DFT results

* SnThLiSb (space group P4/nmm): r2SCAN+rVV10 formation enthalpy -0.8 eV/atom
* PbPd2Ca3Sr2 (space group I-42m): r2SCAN meta-GGA formation enthalpy -0.6 eV/atom
* Au2Lu (space group I4/mmm), non-spin-polarized: r2SCAN+rVV10 formation enthalpy -0.9 eV/atom
* CrHg2O5 (space group C2/m): r2SCAN meta-GGA formation enthalpy -1.1 eV/atom
* Co23B6 (space group Fm-3m): r2SCAN meta-GGA formation enthalpy -0.1 eV/atom
* HfRb2TeO6 (space group Fm-3m): r2SCAN meta-GGA formation enthalpy -2.2 eV/atom
* Au2RuHf2Na (space group P4/mmm): r2SCAN meta-GGA formation enthalpy -0.5 eV/atom
* Ir3LaB2 (space group P6/mmm): r2SCAN meta-GGA formation enthalpy -0.7 eV/atom
* BiPd2Dy4Ca (space group I4/mcm): r2SCAN meta-GGA formation enthalpy -0.8 eV/atom
* PdNaH (space group P4/mmm): r2SCAN meta-GGA formation enthalpy -0.2 eV/atom
* NiTaAs (space group Pnma): r2SCAN meta-GGA formation enthalpy -0.5 eV/atom
* PbPdLi2 (space group F-43m): r2SCAN meta-GGA formation enthalpy -0.5 eV/atom
* RhGe2 (space group Cmce): r2SCAN meta-GGA formation enthalpy -0.3 eV/atom
* TlBF6 (space group Pnma): r2SCAN+rVV10 formation enthalpy -2.5 eV/atom
* IrLiSe2 (space group P-3m1): r2SCAN+rVV10 formation enthalpy -0.7 eV/atom
* LuTeBr (space group P21/m): r2SCAN+D4 formation enthalpy -1.7 eV/atom